| Compound | Symmetry | Case | Theory | Remark | Defect formation enthalpy ΔH_f [eV] |
|---|---|---|---|---|---|
| cubic Laves phase YRh₂ | - | neutral Rh-site vacancy, Rh-rich environment, 24 atoms per supercell | PW91 | doubtful: it includes the strain energy of another functional's geometry | 2.21 |
| Sc2SeTe2 | P-6m2 | neutral Sc vacancy (3-fold site), 35-atom cell, from the pure elements | DFT (LDA) | doubtful: it includes the strain energy of another functional's geometry | 3.25 |
| rhombohedral MgPbSeTe | R3m | neutral interstitial Li atom, 28-atom host supercell, chemical potentials taken from the elemental phases | DFT-r2SCAN | doubtful | 0.05 |
| trigonal MoCrC₂ | P-3m1 | neutral Mo-site vacancy, 36-atom host supercell, chemical potentials taken from the elemental phases | DFT-PBE | doubtful: it includes the strain energy of another functional's geometry | 4.86 |